At the r2SCAN+rVV10 level, a self-trapped electron polaron in chalcopyrite GaAgSe2 (remark: no self-trapped carrier was found) shows a self-trapping energy of 0.00 eV. At the r2SCAN+rVV10 level, the (110) surface of CaSnP (P4/nmm) (ending in CaSnP over CaSnP) shows a shift of the outer Ca atoms toward the vacuum, relative to the slab midplane of -0.11 Å, a shift of the outer Sn atoms toward the vacuum, relative to the slab midplane of 0.03 Å and a shift of the outer P atoms toward the vacuum, relative to the slab midplane of 0.03 Å.